Simulation summary

- CuAgCo2 (R-3m): GGA-PBEsol lowest optical phonon at the zone centre (negative if imaginary) 72.16 cm⁻¹